Computed values

crystal  space group  functional  small-sphere absorption in water over the 400–700 nm range [μm²/μm³]  small-sphere absorption in water over the 700–1350 nm range [μm²/μm³]
Ca3InO  Pm-3m  r²SCAN  13  18
SrCuGa2Al intermetallic  No. 119  r²SCAN  15  9.1
Sc5Rh4Ir intermetallic  No. 123  r²SCAN  23  4.9
La2MgSn2 intermetallic  No. 127  r²SCAN  13  4.1